compound  space group  method  result
C5H15Cl2NPW  #2  r2SCAN+rVV10 shifted to the HSE06 gap  refractive index at 589 nm (at 10° from c) 1.80; refractive index at 589 nm (at 19° from a) 1.90; refractive index at 589 nm (at 16° from b) 1.97
KUH2Br8  #2  r2SCAN+rVV10 shifted to the HSE06 gap  refractive index at 589 nm (at 25° from a) 1.88; refractive index at 589 nm (at 31° from b) 1.89; refractive index at 589 nm (at 59° from c) 1.95
NaTl5I6  C2/m  r2SCAN shifted to the HSE06 gap + SOC  refractive index at 589 nm (along b) 2.61; refractive index at 589 nm (nearly perpendicular to the ab plane) 2.62; refractive index at 589 nm (at 3° from a) 2.64
NaGaOSe  #26  r2SCAN shifted to the HSE06 gap  refractive index at 589 nm (along a) 2.25; refractive index at 589 nm (along b) 2.01; refractive index at 589 nm (along c) 1.93
Cs2NaCl3  Cmcm  r2SCAN+rVV10 shifted to the HSE06 gap  refractive index at 589 nm (along a) 1.63; refractive index at 589 nm (along b) 1.63; refractive index at 589 nm (along c) 1.62
CaAgAsO4  #82  r2SCAN shifted to the HSE06 gap  refractive index at 589 nm (across c) 1.70; refractive index at 589 nm (along c) 1.68
FeAs4  #15  r2SCAN shifted to the HSE06 gap  refractive index at 589 nm (at 13° from a) 4.89; refractive index at 589 nm (along b) 4.90; refractive index at 589 nm (at 15° from c) 4.96
Cs2RbI3  P-3m1  r2SCAN+rVV10 shifted to the HSE06 gap  refractive index at 589 nm (across c) 1.73; refractive index at 589 nm (along c) 1.74
Ba2SbAt  #166  r2SCAN+rVV10 shifted to the HSE06 gap  refractive index at 589 nm (across c) 3.02; refractive index at 589 nm (along c) 2.93
CsNpPuCl6  #15  r2SCAN+rVV10 shifted to the HSE06 gap  refractive index at 589 nm (along b) 1.42; refractive index at 589 nm (nearly perpendicular to the ab plane) 1.75; refractive index at 589 nm (at 9° from a) 1.85
SrAuNpTe3  #63  r2SCAN+rVV10 shifted to the HSE06 gap  refractive index at 589 nm (along a) 3.45; refractive index at 589 nm (along b) 3.77; refractive index at 589 nm (along c) 3.69
Yb2(C2O4)(HPO3)2·4H2O  #2  r2SCAN shifted to the HSE06 gap  refractive index at 589 nm (at 44° from b) 1.52; refractive index at 589 nm (at 46° from b) 1.57; refractive index at 589 nm (at 37° from c) 1.61